Calculated properties

When BaPd2P4 (space group #139) is calculated with r²SCAN with spin–orbit coupling (remark: The undoped crystal's own electrons and holes change the coefficient by 10 μV/K or more up to 10²¹ per cm³ at 300 K, up to 10²¹ at 600 K and up to 10²¹ at 900 K, and the second set's often at heavier doping and lower temperature too. Those values hang on the overlap, and on giving electrons and holes the same relaxation time. r2SCAN can close a real gap. HSE06 gives these bands no gap), the undoped Seebeck coefficient with scattering by density of states (300 K) is 4 μV/K, the undoped Seebeck coefficient with scattering by density of states (600 K) is -3 μV/K and the undoped Seebeck coefficient with scattering by density of states (900 K) is -7 μV/K.
When SrCuSb (space group #194) is calculated with HSE06 with spin–orbit coupling, the undoped Seebeck coefficient with scattering by density of states (300 K) is 359 μV/K, the undoped Seebeck coefficient with scattering by density of states (600 K) is 176 μV/K and the undoped Seebeck coefficient with scattering by density of states (900 K) is 120 μV/K.